First-principles data

Task: estimate the HSE06 on r2SCAN geometries result for an In atom (bonded to 5 O; to 6 O without the defect; 3.35 Å from the defect) at an O vacancy holding one H (charge -1; as H on metal; the missing O was bonded to 2 In and 1 Ga; nearest metals Ga at 1.5 Å, In at 2.0 Å, In at 2.6 Å, In at 3.2 Å and Ga at 3.2 Å) in non-crystalline In-Ga oxide of metal composition In:Ga = 2:1 (remark: such values missed their lab check, which had only other elements; a learned potential made the glass; it may ionize in a larger cell; metals trap two of the electrons, and in HSE06 such forms are almost never as stable as charge +1).
Answer: ¹¹⁵In quadrupole coupling C_Q (eQV_zz/h) 373 MHz

Q: What does LAK on r2SCAN geometries give for an In atom (bonded to 5 O; 3.42 Å from the defect) at an O vacancy with one H 2.5 Å away (charge -1; as H on metal; the missing O was bonded to 2 Ga and 1 Zn; the metals nearest to the vacant site are Ga at 1.4 Å, Zn at 1.6 Å, Ga at 2.9 Å, Ga at 3.4 Å and Zn at 3.4 Å) in amorphous In-Ga-Zn oxide (In:Ga:Zn = 2:3:1) (remark: such values missed their lab check, which had only other elements; a learned potential made the glass; metals trap two of the electrons, and in HSE06 such forms are almost never as stable as charge +1)?
A: The ¹¹⁵In quadrupole coupling C_Q (eQV_zz/h) is -383 MHz.

Task: estimate the HSE06 on r2SCAN geometries result for an In atom (bonded to 5 O at 2.07 to 2.20 Å) (the higher in coupling of 2 such) in amorphous In2O3 (defect-free, quenched sample 6) (remark: such values missed their lab check, which had only other elements; a learned potential made the glass).
Answer: ¹¹⁵In quadrupole coupling C_Q (eQV_zz/h) -185 MHz

Q: What does r2SCAN meta-GGA give for an In atom (bonded to 6 O; to 5 O without the defect; 3.85 Å from the defect) at an O vacancy (charge 0; the missing O was bonded to 2 In and 2 Zn; nearest metals In at 1.6 Å, In at 1.8 Å, Zn at 2.3 Å, Zn at 2.5 Å and Zn at 3.2 Å) in amorphous In-Ga-Zn-O (In:Ga:Zn = 3:1:1) (remark: such values missed their lab check, which had only other elements; a learned potential made the glass; includes a lasting rearrangement of the glass)?
A: The ¹¹⁵In quadrupole coupling C_Q (eQV_zz/h) is 287 MHz and the electric field gradient asymmetry parameter is 0.47.

Q: What does LAK on r2SCAN geometries give for an In atom (bonded to 6 O; 3.61 Å from the defect) at an O vacancy holding two H (charge 0; as two H on metals; the missing O was bonded to 1 In and 2 Zn; nearest metals Zn at 2.0 Å, In at 2.1 Å, Zn at 2.3 Å, In at 3.4 Å and In at 3.4 Å) in non-crystalline In-Zn oxide of metal composition In:Zn = 2:1 (remark: such values missed their lab check, which had only other elements; a learned potential made the glass; the sign means little, as η is near 1)?
A: The ¹¹⁵In quadrupole coupling C_Q (eQV_zz/h) is 163 MHz.

Task: estimate the r2SCAN meta-GGA result for an In atom (bonded to 6 O; 3.53 Å from the defect) at an O vacancy (charge 0; the missing O was bonded to 2 In and 1 Ga; nearest metals Ga at 1.6 Å, In at 1.8 Å, In at 2.5 Å, In at 3.3 Å and In at 3.5 Å) in amorphous In-Ga-Zn-O (In:Ga:Zn = 4:1:1) (remark: such values missed their lab check, which had only other elements; a learned potential made the glass).
Answer: ¹¹⁵In quadrupole coupling C_Q (eQV_zz/h) 61 MHz and electric field gradient asymmetry parameter 0.32

Task: estimate the HSE06 on r2SCAN geometries result for an In atom (neighbours O at 2.07, 2.20, 2.25 and 2.36 Å; H at 1.76 Å; nearest metal In at 3.29 Å; 1.76 Å from the defect) at an O vacancy holding two H (charge 0; as two H on metals; the missing O was bonded to 3 In and 1 Zn; nearest metals In at 2.0 Å, Zn at 2.3 Å, In at 2.5 Å, In at 2.5 Å and Zn at 2.6 Å) in amorphous In-Ga-Zn-O (In:Ga:Zn = 2:1:3) (remark: such values missed their lab check, which had only other elements; a learned potential made the glass).
Answer: ¹¹⁵In quadrupole coupling C_Q (eQV_zz/h) -480 MHz and electric field gradient asymmetry parameter 0.07

Task: estimate the HSE06 on r2SCAN geometries result for an In atom (bonded to 5 O at 2.09 to 2.16 Å) in non-crystalline In-Ga oxide of metal composition In:Ga = 1:1 (defect-free, melt-quenched sample 8) (remark: such values missed their lab check, which had only other elements; a learned potential made the glass).
Answer: ¹¹⁵In quadrupole coupling C_Q (eQV_zz/h) 156 MHz

Q: What does LAK on r2SCAN geometries give for an In atom (bonded to 5 O; 3.88 Å from the defect) at an O vacancy holding one H (charge +1; as H on metal; the missing O was bonded to 2 In and 1 Zn; nearest metals Zn at 1.9 Å, In at 2.2 Å, In at 2.6 Å, Zn at 2.7 Å and In at 3.3 Å) in non-crystalline In-Zn oxide of metal composition In:Zn = 5:1 (remark: such values missed their lab check, which had only other elements; a learned potential made the glass; includes a lasting rearrangement of the glass; the sign means little, as η is near 1)?
A: The ¹¹⁵In quadrupole coupling C_Q (eQV_zz/h) is -191 MHz.

Q: What does HSE06 on r2SCAN geometries give for an In atom (bonded to 5 O at 2.07 to 2.15 Å) in amorphous In-Ga oxide (In:Ga = 1:2) (defect-free, quenched sample 5) (remark: such values missed their lab check, which had only other elements; a learned potential made the glass)?
A: The ¹¹⁵In quadrupole coupling C_Q (eQV_zz/h) is 288 MHz.

Task: estimate the HSE06 on r2SCAN geometries result for an In atom (bonded to 5 O and 1 H; to 6 O without the defect; 2.36 Å from the defect) at an O vacancy holding one H (charge +1; as H on metal; the missing O was bonded to 3 In and 1 Ga; nearest metals In at 2.0 Å, In at 2.4 Å, Ga at 2.5 Å, In at 2.6 Å and In at 2.8 Å) in non-crystalline In-Ga oxide of metal composition In:Ga = 3:1 (remark: such values missed their lab check, which had only other elements; a learned potential made the glass; includes a lasting rearrangement of the glass).
Answer: ¹¹⁵In quadrupole coupling C_Q (eQV_zz/h) 260 MHz

Q: What does r2SCAN meta-GGA give for an In atom (bonded to 6 O; 2.89 Å from the defect) at two interstitial H from a split H2 (charge 0; as one H on metal and a hydroxyl; the metals nearest to either H are Zn at 1.7 Å, Zn at 1.8 Å, In at 2.7 Å, Zn at 2.7 Å and Zn at 2.7 Å) in amorphous In-Ga-Zn-O (In:Ga:Zn = 5:1:6) (remark: such values missed their lab check, which had only other elements; a learned potential made the glass)?
A: The ¹¹⁵In quadrupole coupling C_Q (eQV_zz/h) is -138 MHz and the electric field gradient asymmetry parameter is 0.83.

Task: estimate the LAK on r2SCAN geometries result for an In atom (bonded to 5 O and 1 H; to 5 O without the defect; 2.01 Å from the defect) at an O vacancy holding one H (charge -1; as H on metal; the missing O was bonded to 1 In and 2 Ga; nearest metals Ga at 1.6 Å, In at 1.7 Å, Ga at 2.2 Å, Ga at 3.3 Å and In at 3.4 Å) in non-crystalline In-Ga oxide of metal composition In:Ga = 1:5 (remark: such values missed their lab check, which had only other elements; a learned potential made the glass; metals trap two of the electrons, and in HSE06 such forms are almost never as stable as charge +1; includes a lasting rearrangement of the glass).
Answer: ¹¹⁵In quadrupole coupling C_Q (eQV_zz/h) 61 MHz

Task: estimate the HSE06 on r2SCAN geometries result for an In atom (bonded to 6 O; 2.70 Å from the defect) at interstitial H (charge +1; as a hydroxyl; nearest metals Zn at 2.5 Å, Zn at 2.5 Å, In at 2.7 Å, In at 2.7 Å and In at 2.7 Å) in amorphous In-Ga-Zn oxide (In:Ga:Zn = 1:1:2) (remark: such values missed their lab check, which had only other elements; a learned potential made the glass; includes a lasting rearrangement of the glass; the sign means little, as η is near 1).
Answer: ¹¹⁵In quadrupole coupling C_Q (eQV_zz/h) 151 MHz

Task: estimate the LAK on r2SCAN geometries result for an In atom (bonded to 6 O; 2.67 Å from the defect) at interstitial H (charge +1; as a hydroxyl; nearest metals Zn at 2.4 Å, Ga at 2.5 Å, In at 2.7 Å, Zn at 2.8 Å and Zn at 2.9 Å) in amorphous In-Ga-Zn-O (In:Ga:Zn = 1:2:1) (remark: such values missed their lab check, which had only other elements; a learned potential made the glass).
Answer: ¹¹⁵In quadrupole coupling C_Q (eQV_zz/h) -171 MHz

Q: What does HSE06 on r2SCAN geometries give for an In atom (bonded to 5 O; 3.10 Å from the defect) at an O vacancy (charge +2; the missing O was bonded to 1 In, 1 Ga and 1 Zn; nearest metals Zn at 2.7 Å, Zn at 2.7 Å, Ga at 2.8 Å, In at 3.1 Å and Ga at 3.6 Å) in amorphous In-Ga-Zn-O (In:Ga:Zn = 2:1:2) (remark: such values missed their lab check, which had only other elements; a learned potential made the glass; includes a lasting rearrangement of the glass)?
A: The ¹¹⁵In quadrupole coupling C_Q (eQV_zz/h) is 263 MHz.

Task: estimate the r2SCAN meta-GGA result for an In atom (bonded to 6 O at 2.08 to 2.28 Å) in amorphous In-Ga-Zn-O (In:Ga:Zn = 3:2:1) (defect-free, melt-quenched sample 8) (remark: such values missed their lab check, which had only other elements; a learned potential made the glass).
Answer: ¹¹⁵In quadrupole coupling C_Q (eQV_zz/h) 199 MHz and electric field gradient asymmetry parameter 0.48

Q: What does HSE06 on r2SCAN geometries give for an In atom (bonded to 5 O at 2.10 to 2.21 Å) (the higher in coupling of 2 such) in amorphous In-Ga-Zn oxide (In:Ga:Zn = 10:1:1) (defect-free, quenched sample 7) (remark: such values missed their lab check, which had only other elements; a learned potential made the glass)?
A: The ¹¹⁵In quadrupole coupling C_Q (eQV_zz/h) is 282 MHz.

Task: estimate the HSE06 on r2SCAN geometries result for an In atom (bonded to 5 O; 3.01 Å from the defect) at an O vacancy holding one H (charge +1; as H on metal; the missing O was bonded to 3 In and 1 Zn; nearest metals In at 2.2 Å, In at 2.5 Å, Zn at 2.5 Å, In at 2.5 Å and In at 3.0 Å) in amorphous In-Ga-Zn-O (In:Ga:Zn = 1:3:6) (remark: such values missed their lab check, which had only other elements; a learned potential made the glass).
Answer: ¹¹⁵In quadrupole coupling C_Q (eQV_zz/h) -196 MHz

Q: What does HSE06 on r2SCAN geometries give for an In atom (bonded to 5 O; to 6 O without the defect; 2.55 Å from the defect) at an O vacancy with one H 3.9 Å away (charge -1; as H on metal; the missing O was bonded to 1 In and 3 Zn; the metals nearest to the vacant site are In at 1.7 Å, Zn at 1.8 Å, In at 2.4 Å, In at 2.5 Å and Zn at 3.2 Å) in non-crystalline In-Zn oxide of metal composition In:Zn = 1:2 (remark: such values missed their lab check, which had only other elements; a learned potential made the glass; it may ionize in a larger cell; metals trap two of the electrons, and in HSE06 such forms are almost never as stable as charge +1; includes a lasting rearrangement of the glass)?
A: The ¹¹⁵In quadrupole coupling C_Q (eQV_zz/h) is 271 MHz.

Task: estimate the HSE06 on r2SCAN geometries result for an In atom (bonded to 5 O at 2.06 to 2.27 Å) in amorphous In-Ga-Zn-O (In:Ga:Zn = 1:1:4) (defect-free, melt-quenched sample 6) (remark: such values missed their lab check, which had only other elements; a learned potential made the glass).
Answer: ¹¹⁵In quadrupole coupling C_Q (eQV_zz/h) -323 MHz